CaLu2Mg2Ti3O12 (space group #142)
functional: MPB, on r²SCAN with the gap of HSE06
lower wavelength bound of a waveguide's anomalous-dispersion regime: 591 nm

Lu2Mg2BeHfTi2O12 (space group #142)
functional: MPB, on r²SCAN with the gap of HSE06
lower wavelength bound of a waveguide's anomalous-dispersion regime: 594 nm